DFT results

With DFT-PBE, we obtain for PbBiO2Br (space group Cmcm) a net magnetization of 0.0 μB per atom. Calculations on EuO$_{6}$Sr$_{2}$W (space group P2$_{1}$/c) with DFT (r2SCAN) yield a net magnetization of 0.7 μB per atom. Calculations on Bi$_{2}$O$_{7}$Si$_{2}$ (space group P2$_{1}$/m) with DFT (r2SCAN) yield a cell volume per atom of 14 Å³ per atom. With DFT (r2SCAN), we obtain for NaO$_{8}$Re$_{2}$Tl (space group I$\bar{4}$) a formation energy from the elements of -1.8 eV per atom. Calculations on S$_{4}$ThZr$_{2}$ (space group P2/m) with DFT (r2SCAN) yield a net magnetization of 0.0 μB per atom. With DFT-PBE, we obtain for CPb$_{2}$Ti$_{2}$ (space group P6$_{3}$/mmc) a cell volume per atom of 20 Å³ per atom. With HSEsol, we obtain for NaAlS2 (space group I-42d) a cell volume per atom of 22 Å³ per atom. Calculations on NiOs2Ir2 (space group I4/mmm) (compare: elements) with DFT (LDA) yield a calculated LDA band gap of 0.00 eV. With DFT (r2SCAN), we obtain for LiN$_{2}$Re (space group R3m) a net magnetization of 0.0 μB per atom. Calculations on SrNb3O6 (space group P6322) with DFT (r2SCAN) yield a calculated energy band gap of 0.0 eV. With DFT (r2SCAN), we obtain for C$_{2}$MnN$_{2}$Pt (space group C2/m) a cell volume per atom of 12 Å³ per atom. With hybrid DFT (HSE06), we obtain for As$_{2}$MgZn$_{2}$ (space group P$\bar{3}$m1) a calculated energy band gap of 0.7 eV. With DFT (r2SCAN), we obtain for CdNa$_{2}$S$_{2}$ (space group C2/c) a formation energy from the elements of -1.1 eV per atom. With r²SCANh, we obtain for manganese difluoride (space group P$\bar{3}$1m) a net magnetization of 0.6 μB per atom. With DFT (r2SCAN), we obtain for strontium tetraborate (space group C2) (remark: without LO-TO splitting) a highest-frequency Γ mode without LO–TO splitting of 1226 cm⁻¹. Calculations on Li$_{14}$Si$_{5}$ (space group R$\bar{3}$m) with DFT-PBE yield a formation energy from the elements of -0.2 eV per atom.